DFT results

adsorbed SiH3N(CH3)2 on Me-amd-precovered (1.9 nm⁻²) Ni/Si-terminated NiSi(111), 1.54 nm² cell, Me-amd: N,N'-dimethylacetamidinate; rev-vdW-DF2 (remark: the layer rearranges into a higher form than its reference, and a lower one may exist; an adsorbed state may be short-lived; the search may have missed a lower arrangement of the layer); longest Si-H bond length in the adsorbate 1.72 Å
the reaction Hf(N(CH3)2)Cp(NH)* + H* → HfCp(NH)* + HN(CH3)2* on Hf/N-terminated HfN(100); rev-vdW-DF2; hafnium-nitrogen distance in the activated complex (bond being broken) 3.43 Å; N–H distance in the transition state, forming bond 1.39 Å; TS imaginary mode frequency with a frozen slab (absolute value) 1090 cm-1; transition-state net Bader charge of the adsorbate -0.88 e; zero-point vibrational energy correction to the forward reaction barrier -0.08 eV